Calculated properties

Compound & Space group & Functional & Result \\
\hline
Sc1 Si1 V1 & P4/nmm & r²SCAN & C11 146 GPa; C12 147 GPa; C13 72.8 GPa; C33 237 GPa; C44 82.4 GPa; C66 125 GPa \\
Al1 Au1 N2 Zr4 & P-6m2 & r²SCAN & C11 274 GPa; C12 95.2 GPa; C13 104 GPa; C33 286 GPa; C44 79.2 GPa \\
Ca8 Cu1 In2 & C2/m & r²SCAN & C46 4.5 GPa \\
Ba3 In7 Mg2 & R-3m & r²SCAN & C11 69.3 GPa; C12 19.8 GPa; C13 24.0 GPa; C33 70.3 GPa; C44 26.3 GPa; C14 -1.5 GPa \\
Al4 Ni1 Tm1 & Cmcm & r²SCAN & C11 193 GPa; C12 46.7 GPa; C13 81.8 GPa; C22 212 GPa; C23 62.7 GPa; C33 152 GPa \\
Nb1 Ni9 Sc2 & P4/mmm & r²SCAN & C11 265 GPa; C12 146 GPa; C13 136 GPa; C33 266 GPa; C44 112 GPa; C66 114 GPa \\
Rh4 Ta2 Zn3 & C2/m & r²SCAN & C44 87.4 GPa; C55 63.5 GPa; C66 108 GPa; C15 34.2 GPa; C25 -18.4 GPa; C35 -40.0 GPa \\
La2 O9 Si3 & C2/m & r²SCAN & C44 74.3 GPa; C55 91.4 GPa; C66 94.4 GPa; C15 -34.4 GPa; C25 -1.0 GPa; C35 -19.4 GPa \\